First-principles data

We ran transition-state theory on HSE06-D3(BJ)//r²SCAN+rVV10 on the reaction O-[C5H13O2Si]* + MoOCl4 → O-MoCl4(O[C5H13O2Si])* at a full inhibitor layer of trimethoxy(propyl)silane (bound by Si(nPr)(OMe)3 + H* → SiC5H13O2* + CH4O; 2.8 per nm²), less one molecule per cell, on amorphous SiO₂ with 4.1×10¹⁴ OH/cm² (1.45 nm² surface unit cell, gas-phase pressure of 10 Pa) (remark: not checked against measurements; an unconfirmed saddle; one patch of a glass that a learned potential made; the product can fall back, so it assumes a further step that takes 1 s; the slab has a lower form; with estimated vibrations) and found that its lg(r_net / s⁻¹) per site, competing pathways excluded, T = 250 °C is -17.7, its lg(r_net / s⁻¹) per site, competing pathways excluded, T = 400 °C is -14.7 and its lg(r_net / s⁻¹) per site, competing pathways excluded, T = 550 °C is -14.6.
When the reaction HfCl4 → HfCl4* (between the inhibitors) at a full inhibitor layer of butanal (bound by butanal → C4H7O* + ½ H2; 3.8 per nm²) on bare Ru(0001) (1.57 nm² cell, gas at 10 Pa) is calculated with transition-state theory on rev-vdW-DF2//r²SCAN+rVV10 (remark: not checked against measurements; from a constrained structure, not a true saddle; the inhibitors move aside, over an unknown barrier; the top may be a constrained point on the way into the layer; with estimated vibrations), the lg(r_net / s⁻¹) per site, competing pathways excluded, T = 150 °C is 1.0, the lg(r_net / s⁻¹) per site, competing pathways excluded, T = 250 °C is 0.7 and the lg(r_net / s⁻¹) per site, competing pathways excluded, T = 350 °C is 0.5.
We ran transition-state theory on r²SCAN+rVV10 on the reaction Mo(CO)6 → Mo(CO)5* + CO at a full inhibitor layer of butylphosphonic acid (bound by BuPO3H2 + OH* → PC4H10O3* + H2O; 5.4 per nm²) on amorphous Al2O3 with 7.2 OH per nm² (1.11 nm² cell, gas at 10 Pa) (remark: not checked against measurements; a structure isn't fully relaxed; from a constrained structure, not a true saddle; one patch of a glass that a learned potential made; the final products' energy is unknown; the reference layer relaxed to a lower form; the slab has a lower form; with estimated vibrations) and found that its lg(r_net / s⁻¹) per site, competing pathways excluded, T = 150 °C is -139.4, its lg(r_net / s⁻¹) per site, competing pathways excluded, T = 250 °C is -112.9 and its lg(r_net / s⁻¹) per site, competing pathways excluded, T = 350 °C is -94.8.
When the reaction NH2* + BuSH → SBu* + NH3 (BuSH = butanethiol) on amorphous Si₂N₂O with surface coverages of 1.7 nm⁻² for NH₂, 3.4 nm⁻² for OH and 3.4 nm⁻² for NH (1.18 nm² surface unit cell, gas-phase pressure of 10 Pa) is calculated with transition-state theory on r²SCAN+rVV10 (remark: this method missed its lab check on sticking probabilities; its edge-sharing tetrahedra may be unusually reactive; one patch of a glass that a learned potential made; the slab has a lower form), the lg(r_net / s⁻¹) per site, competing pathways excluded, T = 150 °C is -8.1, the lg(r_net / s⁻¹) per site, competing pathways excluded, T = 250 °C is -6.9, the lg(r_net / s⁻¹) per site, competing pathways excluded, T = 350 °C is -6.0 and the lg(r_net / s⁻¹) per site, competing pathways excluded, T = 450 °C is -5.3.
We ran transition-state theory on rev-vdW-DF2//r²SCAN+rVV10 on the reaction [C4H9S]* + Ru(tmm)(CO)3 → [C4H9S]Ru(tmm)(CO)2* + CO (Ru(tmm)(CO)3 = tricarbonyl(trimethylenemethane)ruthenium) at a full inhibitor layer of butanethiol (bound by BuSH + OH* → C4H9S* + H2O; 3.1 per nm²), less one molecule per cell, on amorphous Ta₂O₅ with 4.7×10¹⁴ OH/cm² (1.27 nm² surface unit cell, gas-phase pressure of 10 Pa) (remark: not checked against measurements; an unconfirmed saddle; one patch of a glass that a learned potential made; the slab has a lower form; with estimated vibrations) and found that its lg(r_net / s⁻¹) per site, competing pathways excluded, T = 150 °C is -15.3, its lg(r_net / s⁻¹) per site, competing pathways excluded, T = 250 °C is -12.7 and its lg(r_net / s⁻¹) per site, competing pathways excluded, T = 350 °C is -10.8.
When the reaction HfCl4 → HfCl4* (between the inhibitors) at a full inhibitor layer of (dimethylamino)trimethylsilane (bound by SiMe3(NMe2) → SiC5H14N* + ½ H2; 2.0 per nm²) on clean (110) facet of W (1.48 nm² surface unit cell, gas-phase pressure of 10 Pa) is calculated with transition-state theory on optB88-vdW//r²SCAN+rVV10 (remark: not checked against measurements; from a constrained structure, not a true saddle; the inhibitors move aside, over an unknown barrier; the top may be a constrained point on the way into the layer; with estimated vibrations), the lg(r_net / s⁻¹) per site, competing pathways excluded, T = 150 °C is -1.5, the lg(r_net / s⁻¹) per site, competing pathways excluded, T = 250 °C is -1.4 and the lg(r_net / s⁻¹) per site, competing pathways excluded, T = 350 °C is -2.5.
When the reaction Cl* + H2 → H* + HCl on Cu(100), with half a layer of Cl in fourfold hollows (c(2×2)) (1.01 nm² surface unit cell, gas-phase pressure of 10 Pa) is calculated with transition-state theory on rev-vdW-DF2//r²SCAN+rVV10 (remark: r2SCAN+rVV10 missed its lab check on barriers), the lg(r_net / s⁻¹) per site, competing pathways excluded, T = 150 °C is -12.9, the lg(r_net / s⁻¹) per site, competing pathways excluded, T = 250 °C is -9.9, the lg(r_net / s⁻¹) per site, competing pathways excluded, T = 350 °C is -7.9 and the lg(r_net / s⁻¹) per site, competing pathways excluded, T = 450 °C is -6.5.
When the reaction N-H* + MoCl5 → N-MoCl4* + HCl at a full inhibitor layer of hexafluoroacetylacetone (enol) (bound by Hhfac + NH2* → C5HO2F6* + NH3; 1.7 per nm²), less one molecule per cell, on amorphous Si3N4 with 4.3 NH2 and 4.3 NH per nm² (1.16 nm² cell, gas at 10 Pa) is calculated with transition-state theory on rev-vdW-DF2//r²SCAN+rVV10 (remark: not checked against measurements; its edge-sharing tetrahedra may be unusually reactive; one patch of a glass that a learned potential made; the slab has a lower form; with estimated vibrations), the lg(r_net / s⁻¹) per site, competing pathways excluded, T = 250 °C is -0.7, the lg(r_net / s⁻¹) per site, competing pathways excluded, T = 400 °C is -0.7 and the lg(r_net / s⁻¹) per site, competing pathways excluded, T = 550 °C is -0.7.
When the reaction Ru(dmbd)(CO)3 → Ru(dmbd)(CO)2* + CO* (Ru(dmbd)(CO)3 = tricarbonyl(2,3-dimethylbutadiene)ruthenium) at a full inhibitor layer of butanal (bound by butanal → C4H7O* + ½ H2; 5.6 per nm²) on TiN (100), bare (1.78 nm² surface unit cell, gas-phase pressure of 10 Pa) is calculated with transition-state theory on rev-vdW-DF2//r²SCAN+rVV10 (remark: not checked against measurements; a higher saddle may lie on the way; from a constrained structure, not a true saddle; the inhibitors move aside, over an unknown barrier; the product can fall back, so it assumes a further step that takes 1 s; the true top may be higher; with estimated vibrations), the lg(r_net / s⁻¹) per site, competing pathways excluded, T = 150 °C is -44.7, the lg(r_net / s⁻¹) per site, competing pathways excluded, T = 250 °C is -39.3 and the lg(r_net / s⁻¹) per site, competing pathways excluded, T = 350 °C is -35.6.
We ran transition-state theory on optB88-vdW//r²SCAN+rVV10 on the reaction C4H7O2* + H* → nPrCOOH at a full inhibitor layer of butanoic acid (bound by nPrCOOH + OH* → C4H7O2* + H2O; 5.0 per nm²) on amorphous HfO₂ with 6.7×10¹⁴ OH/cm² (simulation cell cross-section 1.19 nm²) (remark: r2SCAN+rVV10 missed its lab check on layers' densities and losses; one patch of a glass that a learned potential made; the loss may only thin the layer) and found that its lg(r_net / s⁻¹) per site, competing pathways excluded, T = 150 °C is -11.4, its lg(r_net / s⁻¹) per site, competing pathways excluded, T = 250 °C is -5.6, its lg(r_net / s⁻¹) per site, competing pathways excluded, T = 350 °C is -1.6 and its lg(r_net / s⁻¹) per site, competing pathways excluded, T = 450 °C is 1.3.
When the reaction HfCpCl3 → C5H4Cl3Hf* + H* (by C-H scission; HfCpCl3 = trichloro(cyclopentadienyl)hafnium) on clean (110) facet of Mo (1.12 nm² surface unit cell, gas-phase pressure of 10 Pa) is calculated with transition-state theory on r²SCAN+rVV10 (remark: this method missed its lab check on sticking probabilities; a lower path may exist; assumes that the H is carried off; other bonds change too; the adsorbed molecule has a nearly broken bond; with estimated vibrations), the lg(r_net / s⁻¹) per site, competing pathways excluded, T = 150 °C is 4.1, the lg(r_net / s⁻¹) per site, competing pathways excluded, T = 250 °C is 4.1, the lg(r_net / s⁻¹) per site, competing pathways excluded, T = 350 °C is 4.1 and the lg(r_net / s⁻¹) per site, competing pathways excluded, T = 450 °C is 4.0.
We ran transition-state theory on HSE06-D3(BJ)//r²SCAN+rVV10 on the reaction [C4H9S]* + Hf(NMe2)4 → NMe2* + [C4H9S]Hf(NMe2)3 (Hf(NMe2)4 = tetrakis(dimethylamido)hafnium) at a full inhibitor layer of butanethiol (bound by BuSH + OH* → C4H9S* + H2O; 5.7 per nm²) on wurtzite CoO(0001) with 5.7 bridging OH per nm² (a model of native cobalt oxide) (1.40 nm² surface unit cell, gas-phase pressure of 10 Pa) (remark: not checked against measurements; from a constrained structure, not a true saddle; the final products' energy is unknown; with estimated vibrations) and found that its lg(r_net / s⁻¹) per site, competing pathways excluded, T = 150 °C is -93.6, its lg(r_net / s⁻¹) per site, competing pathways excluded, T = 250 °C is -76.8 and its lg(r_net / s⁻¹) per site, competing pathways excluded, T = 350 °C is -65.3.
When the reaction [C2H3O2]* + Hf(NMe2)4 → NMe2* + [C2H3O2]Hf(NMe2)3* (Hf(NMe2)4 = tetrakis(dimethylamido)hafnium) at a full inhibitor layer of acetic acid (bound by AcOH + OH* → C2H3O2* + H2O; 3.8 per nm²) on model Ru native oxide: disordered RuO₂ overlayer on Ru(0001), 3.8 OH per nm² (1.57 nm² surface unit cell, gas-phase pressure of 10 Pa) is calculated with transition-state theory on rev-vdW-DF2//r²SCAN+rVV10 (remark: not checked against measurements; from a constrained structure, not a true saddle; its electronic state is in doubt; one patch of a glass that a learned potential made; other bonds change too; the product can fall back, so it assumes a further step that takes 1 s; with estimated vibrations), the lg(r_net / s⁻¹) per site, competing pathways excluded, T = 150 °C is -4.1, the lg(r_net / s⁻¹) per site, competing pathways excluded, T = 250 °C is -6.9 and the lg(r_net / s⁻¹) per site, competing pathways excluded, T = 350 °C is -8.7.